First-principles data

## single N atom inserted into amorphous W4N, mean over cells, at the highest saddle of the easiest endless path
DFT-r2SCAN results
remark: a learned potential made the glass
distance from N to the nearest host atom: 1.95 Å
coordination number of N: 4